chlorine-covered silicon (110) surface, reaction Ge2H6(g) + Cl* → GeH3* + GeH3Cl(g) (exchange with a surface group; the two bonds swap partners) at a surface Si atom, 1.25 nm² cell | HSE06-D3(BJ)//r2SCAN+rVV10 (remark: not checked against measurements; includes the strain of a crowded layer) | adsorption energy before reaction (negative if bound) -0.34 eV | reaction energy (from the separated reactants to the separated products) 0.14 eV